tetragonal Al$_4$W (I4/m) / PET-MAD-S 1.6 (machine-learned potential) (remark: doubtful: the cell is unstable against strain in DFT) / G$_{Hill}$: 86.29 GPa / aggregate Young's modulus Y (VRH): 211.6 GPa / c$_{11}$: 226.3 GPa / c$_{12}$: 69.92 GPa / c$_{13}$: 79.32 GPa / c$_{33}$: 251.9 GPa
rhombohedral BiInLiCs (R3m) / PBEsol / G$_{Hill}$: 10.32 GPa / aggregate Young's modulus Y (VRH): 25.84 GPa / c$_{11}$: 33.59 GPa / c$_{12}$: 11.48 GPa / c$_{13}$: 9.88 GPa
cubic GaNi$_4$Mn$_4$Nb$_4$Si$_3$ (P$\bar{4}$3m) / MACE-MPA-0 (machine-learned potential) / G$_{Hill}$: 41.79 GPa / aggregate Young's modulus Y (VRH): 115.8 GPa / c$_{11}$: 208.9 GPa / c$_{12}$: 149.8 GPa / c$_{44}$: 52.74 GPa / Poisson's ratio (Hill): 0.386
orthorhombic Co$_2$BaSi (Pmmn) / MACE-MPA-0 (machine-learned potential) / G$_{Hill}$: 26.33 GPa / aggregate Young's modulus Y (VRH): 69.75 GPa / Poisson's ratio (Hill): 0.325 / longitudinal wave speed c$_L$ in a polycrystal: 4.204 km s⁻¹ / v$_t$ (polycrystal): 2.142 km s⁻¹ / elastic-constant Debye temperature T$_D$: 261.1 K